{"formula": "tetragonal Ba2Ca2BiSbO", "sg": "I4mm", "xc": "r²SCAN and r²SCAN+rVV10", "largest ωLO among the polar modes [1/cm]": 330}
{"formula": "tetragonal Ag2HgSiS4", "sg": "I-42m", "xc": "DFT (r2SCAN)", "largest ωLO among the polar modes [1/cm]": 523}
{"formula": "TaI2Cl2", "sg": "Immm", "xc": "r²SCAN and r²SCAN+rVV10", "largest ωLO among the polar modes [1/cm]": 382}
{"formula": "monoclinic Ag3In2GaSe6", "sg": "C2", "xc": "r²SCAN and r²SCAN+rVV10", "largest ωLO among the polar modes [1/cm]": 252}